According to DFT (r2SCAN), a neutral Al vacancy (site 5 of 6) in GaAl3As4 (P3m1) (64-atom cell) (remark: doubtful: the moment doesn't fit the electron count, so bands are partly filled on this k-mesh) has a M_tot per cell of 1.193 μB and a highest spin magnetic moment among all atomic sites of 0.313 μB.
At the optB88-vdW level, Va_Pd⁰ in Pd₃LaS₄ (Pm3̄n, no. 223) (32-atom supercell, referenced to the pure elements) (remark: doubtful: it includes the strain energy of another functional's geometry) shows a defect formation enthalpy ΔH_f of 0.89 eV.
According to DFT (LDA), SnCr₂ZnO₆ (R3, no. 146) has a calculated largest eigenvalue gap in the neighborhood of the Fermi level of 1.033 eV and a calculated energy of the lowest unoccupied state relative to the highest occupied state of 1.033 eV.
At the hybrid DFT (HSE06) level, AcCd2BiO6 (R3) shows a calculated energy of the lowest unoccupied state relative to the highest occupied state of 2.317 eV.